DFT results

formula, method, remark, result
body-centered cubic tungsten(110)/zinc-blende boron nitride (110), r2SCAN+rVV10 with HSE06 band edges, this method failed a lab check: a barrier's change between two metals on one substrate, n-type barrier height 3.15 eV; p-type barrier height 2.64 eV
face-centered cubic platinum(100)/rhombohedral sodium yttrium sulfide (10-14), r2SCAN+rVV10 with HSE06 band edges, this method failed a lab check: a barrier's change between two metals on one substrate, n-type barrier height 1.27 eV; p-type barrier height 1.92 eV
cubic titanium nitride (100)/α-CaF2(110), r2SCAN+rVV10 with HSE06 band edges, this method failed a lab check: a barrier's change between two metals on one substrate, n-type barrier height 2.26 eV; p-type barrier height 7.23 eV
titanium nitride (001) coating on scheelite-structured calcium tungstate (112), r2SCAN+rVV10 with HSE06 band edges, -, n-type barrier height 0.570 eV
cubic FeCo(110)/cubic thorium dioxide (110), r2SCAN+rVV10 with HSE06 band edges, this method failed a lab check: a barrier's change between two metals on one substrate, n-type barrier height 2.15 eV; p-type barrier height 3.88 eV
amorphous Si0.6Y0.4O1.31N0.33 on top of 4H-SiC, r2SCAN with hybrid band edges, a learned potential made the glass; this method failed a lab check: barrier for electrons, CBO (Si0.6Y0.4O1.31N0.33 relative to 4H-SiC) 1.51 eV
hexagonal nickel antimonide (0001)/trigonal magnesium bromide (0001), r2SCAN+rVV10 with HSE06 band edges, this method failed a lab check: a barrier's change between two metals on one substrate, n-type barrier height 0.347 eV; p-type barrier height 5.11 eV
face-centered cubic platinum(100)/NaCl-type sodium iodide (100), r2SCAN+rVV10 with HSE06 band edges, this method failed a lab check: a barrier's change between two metals on one substrate, n-type barrier height 1.78 eV; p-type barrier height 2.69 eV
Fd-3m YPt2(110) on F-43m SiGe(110), r2SCAN+rVV10 with HSE06 band edges, this method failed a lab check: a barrier's change between two metals on one substrate, n-type barrier height 0.772 eV; p-type barrier height 0.236 eV
hafnium carbide on beryllium telluride (001), r2SCAN with HSE06 band edges, this method failed a lab check: a barrier's change between two contacts on one III–V crystal; this method failed a lab check: a barrier's change between two nitrides or other such compounds on Si or Ge, n-type barrier height 0.822 eV; p-type barrier height 1.59 eV
"body-centered cubic tungsten(110)/cubic magnesium aluminate (100), coincidence cell 2", r2SCAN+rVV10 with HSE06 band edges, this method failed a lab check: a barrier's change between two metals on one substrate, n-type barrier height 2.79 eV; p-type barrier height 4.48 eV
"3C-Ag(110)/cubic barium zirconate (100), coincidence cell 2", r2SCAN+rVV10 with HSE06 band edges, this method failed a lab check: a barrier's change between two metals on one substrate, n-type barrier height 1.24 eV; p-type barrier height 3.44 eV
body-centered cubic potassium(100)/rhombohedral alumina(11-23), r2SCAN+rVV10 with HSE06 band edges, this method failed a lab check: a barrier's change between two metals on one substrate, n-type barrier height 4.17 eV; p-type barrier height 4.03 eV
monolayer WS2 on Ca2N, r2SCAN+rVV10 with HSE06 band edges, "this method failed a lab check: a barrier's change between two contacts, against spectra", n-type barrier height 0.440 eV; p-type barrier height 1.63 eV
tungsten(110) coating on orthorhombic perovskite-structured calcium titanate (100), r2SCAN+rVV10 with HSE06 band edges, -, n-type barrier height 0.134 eV
face-centered cubic aluminum(100)/titanium dioxide (101) (I41/amd), r2SCAN+rVV10 with HSE06 band edges, this method failed a lab check: a barrier's change between two metals on one substrate, n-type barrier height 0.116 eV; p-type barrier height 3.48 eV